Computed values

According to DFT-PBE, CsSrF3 (R-3c) has a mean atomic volume of 22.2 Å³ per atom.

According to DFT (LDA), BaHF (F-43m) (remark: without LO-TO splitting) has a maximum zone-center phonon frequency (no LO-TO splitting) of 781 cm-1.

According to DFT-PBE, ordered AgCl0.75Br0.25 (No. 123) (remark: doubtful: the gap is so narrow that the bands may be crossed or inverted) has a theoretical smallest valence-to-conduction band gap at the same k-point of 0.299 eV.

At the DFT-PBE level, Ba2NbSnO6 (No. 123) (+0.8% biaxial strain in the (110) plane) shows a theoretical band-gap energy of 0.00 eV.